First-principles data

Formula & Space group & System & Theory & Result \\
\hline
Zr₄NiS₈ & C2/m & - & GGA-PBEsol & elastic Debye temperature 369.1 K \\
LaYSc₂O₈ & Cm & - & GGA-PBEsol & volume 12.2 Å³ per atom \\
Sc₄FeCo₃(100) slab & I4/mmm & 6.5 Å film & HISS & work function 4.17 eV \\
Y2PTe & P63/mmc & (11-20) surface, 6.1 Å film & GGA-PBEsol & work function 3.39 eV \\